Computed values

| Formula | Case | Functional | Remark | Quadrupole coupling C_Q of ¹⁷O [MHz] |
|---|---|---|---|---|
| amorphous oxide with a metal composition of In:Ga:Zn = 2:1:2 | O atom (bonded to 2 In and 2 Zn; 3.53 Å from the defect) at an O vacancy holding one H (charge +1; as H on metal; the missing O was bonded to 2 Ga and 1 Zn; nearest metals Ga at 1.7 Å, Zn at 2.1 Å, Ga at 2.8 Å, Zn at 2.9 Å and In at 3.4 Å) | HSE06 on r²SCAN geometries | such values missed their lab check; a learned potential made the glass; includes a lasting rearrangement of the glass | 4.15 |